Calculated properties

* hexagonal La₂O₃, pair made of a Si-for-La substitution and a Sr-for-La substitution, charge +1, spin 1/2, about C1 symmetry, nucleus: Sr with 6 O at 2.40 to 2.78 Å, part of the defect, 5.51 Å from the atom with the most spin: hybrid DFT (HSE06) (remark: a lower, rearranged state exists) nuclear quadrupole coupling constant of ⁸⁷Sr 82.3 MHz, EFG asymmetry parameter η 0.09, net spin within the atom's Voronoi cell 0.000 electrons